DFT results

Ba3MgTa2S9 (P-3m1) was studied in DFT-HSE06, where its mass per unit volume equals 5.101 g/cm³, its average nearest-neighbor distance equals 2.600 angstrom, its cell length a equals 6.917 angstrom, its cell length c equals 8.537 angstrom and its avg. NN distance at the S site (2 neighbors) equals 2.454 angstrom.
Pb4CdSe5 (I4/mmm) was studied in DFT-r2SCAN, where its mass per unit volume equals 7.806 g/cm³, its average nearest-neighbor distance equals 2.896 angstrom, its cell length a equals 4.334 angstrom, its cell length c equals 30.25 angstrom and its avg. NN distance at the Se site (6 neighbors) equals 3.053 angstrom.
Within DFT-r2SCAN, Cs2IrF5 (P4/mmm) is found to have a mass per unit volume of 5.201 g/cm³, an average nearest-neighbor distance of 2.289 angstrom, a cell length a of 6.582 angstrom, a cell length c of 4.075 angstrom and an avg. NN distance at the Ir site (6 neighbors) of 2.020 angstrom.
Within DFT-HSE06, HgZn3S4 (Amm2) (Ima2 ordering) is found to have a mass per unit volume of 5.095 g/cm³, an average nearest-neighbor distance of 2.375 angstrom, a cell length a of 3.913 angstrom, a b of 7.856 angstrom and a cell length c of 11.13 angstrom.
Ir7Sn (Fm-3m) (ε_[110] = +1.6%, uniaxial) was studied in DFT-r2SCAN, where its mass per unit volume equals 20.30 g/cm³, its average nearest-neighbor distance equals 2.756 angstrom, its shortest Ir–neighbor distance in the first coordination shell equals 2.756 angstrom, its longest Ir bond length in the first coordination shell equals 2.804 angstrom and its mean lateral strain ε_lat equals -0.419 %.
Within DFT-r2SCAN, WNb2Ge2Si4 (C2/m) is found to have a mass per unit volume of 7.844 g/cm³, an average nearest-neighbor distance of 2.654 angstrom, a cell length a of 12.82 angstrom, a b of 3.290 angstrom, a cell length c of 8.148 angstrom and an angle between the a and c axes of the conventional cell of 129.4 deg.
Within DFT-r2SCAN, LaZr (Pm-3m) is found to have a mass per unit volume of 6.733 g/cm³, an average nearest-neighbor distance of 3.328 angstrom, a cell length a of 3.843 angstrom and an avg. NN distance at the Zr site (8 neighbors) of 3.328 angstrom.
Ti3RuRh2 (P4/mmm) was studied in DFT-r2SCAN, where its mass per unit volume equals 8.506 g/cm³, its average nearest-neighbor distance equals 2.661 angstrom, its cell length a equals 3.107 angstrom, its cell length c equals 9.112 angstrom and its avg. NN distance at the Ru site (8 neighbors) equals 2.659 angstrom.
In3Al2N2Sb3 (R3m) was studied in DFT-r2SCAN, where its mass per unit volume equals 5.407 g/cm³, its average nearest-neighbor distance equals 2.355 angstrom, its cell length a equals 4.078 angstrom, its cell length c equals 50.66 angstrom and its avg. NN distance at the Sb site (4 neighbors) equals 2.668 angstrom.
Within DFT-r2SCAN, NiTlSe (C2/m) is found to have a mass per unit volume of 8.447 g/cm³, an average nearest-neighbor distance of 2.458 angstrom, a cell length a of 12.61 angstrom, a b of 3.559 angstrom, a cell length c of 6.000 angstrom and an angle between the a and c axes of the conventional cell of 92.63 deg.
SnTiS2Se2 (P-1) was studied in r2SCAN+D3(BJ), where its mass per unit volume equals 4.647 g/cm³, its average nearest-neighbor distance equals 2.534 angstrom, its cell length a equals 3.603 angstrom, its b equals 6.402 angstrom, its cell length c equals 7.033 angstrom and its avg. NN distance at the Ti site (6 neighbors) equals 2.508 angstrom.
VMoS2Te2 (R3m) was studied in r2SCAN+D3(BJ), where its mass per unit volume equals 6.013 g/cm³, its average nearest-neighbor distance equals 2.495 angstrom, its cell length a equals 3.371 angstrom, its cell length c equals 39.25 angstrom and its avg. NN distance at the V site (6 neighbors) equals 2.525 angstrom.
BaSi4O9 (C2) was studied in DFT-HSE06, where its mass per unit volume equals 4.116 g/cm³, its average nearest-neighbor distance equals 1.707 angstrom, its cell length a equals 7.086 angstrom, its b equals 11.30 angstrom, its cell length c equals 4.324 angstrom and its angle between the a and c axes of the conventional cell equals 113.5 deg.
Within DFT-r2SCAN, molybdenum digermanide (P6_222) is found to have a mass per unit volume of 8.875 g/cm³, an average nearest-neighbor distance of 2.647 angstrom, a cell length a of 4.808 angstrom, a cell length c of 6.764 angstrom and an avg. NN distance at the Mo site (10 neighbors) of 2.725 angstrom. In the lab, MoGe2 (β, MoSi2 type, I4/mmm) shows a density of 8.91 g/cm³ (X-ray).
YFeTl5 (I4/mmm) was studied in DFT-PBEsol, where its mass per unit volume equals 11.64 g/cm³, its average nearest-neighbor distance equals 2.923 angstrom, its cell length a equals 6.599 angstrom, its cell length c equals 15.29 angstrom and its average distance from the Tl site to the atoms in its nearest-neighbour shell equals 3.199 angstrom.
YMn2Co2 (I4/mmm) was studied in DFT-PBEsol (remark: not the ground state), where its mass per unit volume equals 7.364 g/cm³, its average nearest-neighbor distance equals 2.410 angstrom, its cell length a equals 3.911 angstrom, its cell length c equals 9.338 angstrom and its avg. NN distance at the Mn site (4 neighbors) equals 2.304 angstrom.
Within DFT-PBEsol, NpPd2Si2 (I4/mmm) (remark: not the ground state) is found to have a mass per unit volume of 10.18 g/cm³, an average nearest-neighbor distance of 2.516 angstrom, a cell length a of 4.015 angstrom, a cell length c of 10.24 angstrom and an avg. NN distance at the Pd site (4 neighbors) of 2.452 angstrom.
Within DFT-PBEsol, Ce2Co2TiGeH2 (P4mm) is found to have a mass per unit volume of 7.502 g/cm³, an average nearest-neighbor distance of 2.330 angstrom, a cell length a of 4.013 angstrom, a cell length c of 7.155 angstrom and an avg. NN distance at the Ti site (4 neighbors) of 2.344 angstrom.
Ga3NBi2 (P4/mmm) was studied in DFT-r2SCAN, where its mass per unit volume equals 8.553 g/cm³, its average nearest-neighbor distance equals 2.775 angstrom, its cell length a equals 3.076 angstrom, its cell length c equals 13.16 angstrom and its avg. NN distance at the N site (8 neighbors) equals 2.499 angstrom.
Ga7P2Bi2Sb3 (R3m) was studied in DFT-r2SCAN, where its mass per unit volume equals 5.821 g/cm³, its average nearest-neighbor distance equals 2.544 angstrom, its cell length a equals 4.248 angstrom, its cell length c equals 73.00 angstrom and its avg. NN distance at the Bi site (4 neighbors) equals 2.683 angstrom.
Within DFT-r2SCAN, Ag2CdSnSe4 (Ama2) is found to have a mass per unit volume of 5.590 g/cm³, an average nearest-neighbor distance of 2.577 angstrom, a cell length a of 8.870 angstrom, a b of 8.552 angstrom and a cell length c of 11.95 angstrom. When Ag2CdSnSe4 (orthorhombic, Cmc21) is measured, the density is 5.821 g/cm³ (calculated from X-ray lattice parameters).
Within DFT-r2SCAN, RuNb3 (P2_1/m) is found to have a mass per unit volume of 9.367 g/cm³, an average nearest-neighbor distance of 2.721 angstrom, a cell length a of 6.452 angstrom, a b of 3.234 angstrom, a cell length c of 6.453 angstrom and an angle between the a and c axes of the conventional cell of 90.09 deg.
K2AcBiTe4 (P2/m) was studied in DFT-HSE06, where its mass per unit volume equals 5.382 g/cm³, its average nearest-neighbor distance equals 3.300 angstrom, its cell length a equals 8.140 angstrom, its b equals 4.701 angstrom, its cell length c equals 8.698 angstrom and its angle between the a and c axes of the conventional cell equals 108.2 deg.
Within r2SCAN+rVV10, WOBr2I2 (P1) is found to have a mass per unit volume of 5.866 g/cm³, an average nearest-neighbor distance of 2.351 angstrom, a cell length a of 7.035 angstrom, a b of 7.047 angstrom and a cell length c of 7.565 angstrom.
Within DFT-PBEsol, Ni8Li3ZnGe4 (I4/mmm) is found to have a mass per unit volume of 7.562 g/cm³, an average nearest-neighbor distance of 2.447 angstrom, a cell length a of 5.882 angstrom, a cell length c of 10.74 angstrom and an avg. NN distance at the Ni site (14 neighbors) of 2.640 angstrom.
Within r2SCAN+D3(BJ), face-centered cubic krypton is found to have a mass per unit volume of 3.005 g/cm³, an average nearest-neighbor distance of 4.031 angstrom, a cell length a of 5.701 angstrom and an avg. NN distance at the Kr site (12 neighbors) of 4.031 angstrom. Measurements on it find a density of 3.09 g/cm³ (fcc) and a = 5.6 Å (fcc, 20 K).
Within DFT-HSE06, Sr2CdSeO6 (Fm-3m) is found to have a mass per unit volume of 6.019 g/cm³, an average nearest-neighbor distance of 2.038 angstrom, a cell length a of 7.992 angstrom and an avg. NN distance at the Sr site (12 neighbors) of 2.833 angstrom.
Within DFT-r2SCAN, Ta7Nb (Pmmm) is found to have a mass per unit volume of 15.60 g/cm³, an average nearest-neighbor distance of 2.851 angstrom, a cell length a of 3.297 angstrom, a b of 4.687 angstrom, a cell length c of 9.363 angstrom and an avg. NN distance at the Nb site (8 neighbors) of 2.856 angstrom.
Within DFT-r2SCAN, AcFeO6Cl (P312) is found to have a mass per unit volume of 5.902 g/cm³, an average nearest-neighbor distance of 1.943 angstrom, a cell length a of 5.016 angstrom, a cell length c of 5.350 angstrom and an avg. NN distance at the Cl site (6 neighbors) of 1.917 angstrom.
Within DFT-PBEsol, WPdTe3Se (P3m1) is found to have a mass per unit volume of 8.829 g/cm³, an average nearest-neighbor distance of 2.649 angstrom, a cell length a of 3.689 angstrom, a cell length c of 12.00 angstrom and an avg. NN distance at the W site (6 neighbors) of 2.747 angstrom.
YMnFeSi2 (C2) was studied in DFT-PBEsol, where its mass per unit volume equals 5.725 g/cm³, its average nearest-neighbor distance equals 2.420 angstrom, its cell length a equals 5.473 angstrom, its b equals 16.31 angstrom, its cell length c equals 5.683 angstrom and its angle between the a and c axes of the conventional cell equals 118.7 deg.
Within DFT-r2SCAN, Th3P4-type La3Te4 (ε_[110] = +2%, uniaxial) is found to have a mass per unit volume of 6.665 g/cm³, an average nearest-neighbor distance of 3.269 angstrom, a shortest Te–neighbor distance in the first coordination shell of 3.259 angstrom, a longest Te bond length in the first coordination shell of 3.736 angstrom and a mean lateral strain ε_lat of -0.619 %.